With r2SCAN+rVV10, we obtain for non-crystalline Hf₀.₈₈Al₀.₁₂O₁.₉₄ (remark: a learned potential made the glass) a density of 9.084 g/cm³, a Young's modulus of 157.495 GPa, a mean coordination of the cations of 6.319, a mean bond length of 2.089 Å and a formation energy of -3.677 eV/atom. Calculations on non-crystalline In₀.₅₉Hf₀.₃Sn₀.₁₁O₁.₇₀₅ with r2SCAN+rVV10 (remark: a learned potential made the glass; this method failed its lab check; its conductivities tend to be low) yield a Allen-Feldman thermal conductivity (600 K) of 0.912 W/(m K).